Simulation summary

* (110)-oriented tetragonal Y₃Mg₂Ca surface (space group P4/mmm), t_film = 5.3 Å: DFT-PBEsol density of states within about 0.2 eV of the Fermi energy 1.337 states/eV per atom
* rhombohedral RhAg₂Cl₆ (space group R3̄): r²SCAN+D3(BJ) density of states within about 0.2 eV of the Fermi energy 1.147 states/eV per atom
* (111)-oriented cubic Sn₂Cu surface (space group Fm3̄m), t_film = 18.5 Å: HSEsol density of states within about 0.2 eV of the Fermi energy 0.376 states/eV per atom
* (110)-oriented orthorhombic NiMgSi surface (space group Pnma), t_film = 10.1 Å: HSEsol density of states within about 0.2 eV of the Fermi energy 0.346 states/eV per atom
* (100)-oriented tetragonal AlRh₂Ti surface (space group I4/mmm), t_film = 6.2 Å: DFT-PBEsol density of states within about 0.2 eV of the Fermi energy 0.943 states/eV per atom
* trigonal Ir₂Fe (space group P3̄m1): MGGAC density of states within about 0.2 eV of the Fermi energy 0.875 states/eV per atom, average electron speed at the Fermi level 4.628 10⁵ m/s, spin polarisation of the electronic states near the Fermi level -16.12 %, maximum local spin moment 3.109 Bohr magnetons
* rhombohedral AlGa₄N₂P₃ (space group R3m): r²SCAN+SOC density of states within about 0.2 eV of the Fermi energy 0.040 states/eV per atom
* TaHfSi, (001) film, approximately 7 Å thick, indexed in the ordered unit cell, with Ti on the outermost Hf sites: hybrid DFT (HSE06) density of states within about 0.2 eV of the Fermi energy 0.555 states/eV per atom
* (100)-oriented tetragonal WHfO₄ surface (space group I4₁md), t_film = 10.2 Å: hybrid DFT (HSE06) density of states within about 0.2 eV of the Fermi energy 0.206 states/eV per atom
* trigonal SnAuPdSb (space group P3m1): N12 density of states within about 0.2 eV of the Fermi energy 0.397 states/eV per atom, average electron speed at the Fermi level 8.778 10⁵ m/s
* (110)-oriented tetragonal NiPd₅ surface (space group P4/mmm), t_film = 5.8 Å: DFT (LDA) density of states within about 0.2 eV of the Fermi energy 2.028 states/eV per atom, spin polarisation of the electronic states near the Fermi level -34.21 %, maximum local spin moment 0.902 Bohr magnetons
* Hf2CSe (space group R3m), (11-20) surface, 10.1 Å film: vdW-DF3-opt2 density of states within about 0.2 eV of the Fermi energy 0.386 states/eV per atom
* (101̄0)-oriented rhombohedral PdMnS₂ surface (space group R3̄m), t_film = 4.5 Å: vdW-DF-C09 density of states within about 0.2 eV of the Fermi energy 0.615 states/eV per atom, spin polarisation of the electronic states near the Fermi level -5.91 %, maximum local spin moment 2.476 Bohr magnetons
* (110)-oriented monoclinic Ti₄HfC₅ surface (space group C2/m), t_film = 8.8 Å: HISS density of states within about 0.2 eV of the Fermi energy 0.080 states/eV per atom
* AuCu2Zn (space group Pmm2), (110) surface, 6.5 Å film: vdW-DF-C09 (remark: doubtful) density of states within about 0.2 eV of the Fermi energy 0.368 states/eV per atom
* VHf2TaC4 (space group R-3m): hybrid DFT (HSE06) density of states within about 0.2 eV of the Fermi energy 0.247 states/eV per atom
* (110)-oriented tetragonal GaCr₄ surface (space group I4/m), t_film = 9.0 Å: DFT (r2SCAN) density of states within about 0.2 eV of the Fermi energy 0.610 states/eV per atom
* WTa₄C₅, (100) film, around 14 Å thick, {211} surface in the parent cubic setting: DFT (r2SCAN) density of states within about 0.2 eV of the Fermi energy 0.412 states/eV per atom
* (101)-oriented tetragonal AgNi₂La₂ surface (space group P4/mbm), t_film = 8.5 Å: hybrid DFT (HSE06) (remark: doubtful) density of states within about 0.2 eV of the Fermi energy 0.685 states/eV per atom
* (110)-oriented tetragonal InRu₃Nb₂ surface (space group P4/mmm), t_film = 9.0 Å: DFT-PBEsol density of states within about 0.2 eV of the Fermi energy 0.550 states/eV per atom
* AlMoSb, (100) film, ≈9-Å-thick layer: vdW-DF3-opt1 density of states within about 0.2 eV of the Fermi energy 0.801 states/eV per atom
* rhombohedral Sn₂AsTe (space group R3̄m): OFR2 density of states within about 0.2 eV of the Fermi energy 0.579 states/eV per atom, average electron speed at the Fermi level 6.817 10⁵ m/s
* (110)-oriented tetragonal ZnNiY₂ surface (space group P4/mmm), t_film = 4.8 Å: DFT (LDA) density of states within about 0.2 eV of the Fermi energy 0.957 states/eV per atom
* orthorhombic IrRuO₄ (space group Cmmm): DFT (r2SCAN) density of states within about 0.2 eV of the Fermi energy 0.433 states/eV per atom
* (110)-oriented tetragonal Zn₂Pt₃ surface (space group P4/mmm), t_film = 4.0 Å: hybrid DFT (HSE06) density of states within about 0.2 eV of the Fermi energy 0.357 states/eV per atom
* (101̄0)-oriented hexagonal Ga₆Au₃Sr₂ surface (space group P6̄2m), t_film = 13.6 Å: HISS density of states within about 0.2 eV of the Fermi energy 0.298 states/eV per atom
* orthorhombic AlCo₂ (space group Cmmm): optB88-vdW density of states within about 0.2 eV of the Fermi energy 0.989 states/eV per atom, spin polarisation of the electronic states near the Fermi level -46.96 %, maximum local spin moment 1.613 Bohr magnetons
* (110)-oriented B2 HgCa surface, t_film = 10.5 Å: DFT-PBEsol density of states within about 0.2 eV of the Fermi energy 0.706 states/eV per atom
* (101)-oriented tetragonal Al₈Ag surface (space group I4/mmm), t_film = 10.9 Å: DFT-PBEsol density of states within about 0.2 eV of the Fermi energy 0.458 states/eV per atom
* hexagonal SnInSb (space group P6₃mc): hybrid DFT (HSE06) density of states within about 0.2 eV of the Fermi energy 0.359 states/eV per atom
* Au₄Nb, (0001) film, around 12 Å thick, {111} surface in the parent cubic setting, substitutional Hg on the outermost Au sites: DFT-PBEsol density of states within about 0.2 eV of the Fermi energy 0.604 states/eV per atom
* Ag3ZnIn3 (space group P63/mmc), (0001) surface, 6.7 Å film: r²SCAN+D3(BJ)-ATM density of states within about 0.2 eV of the Fermi energy 0.541 states/eV per atom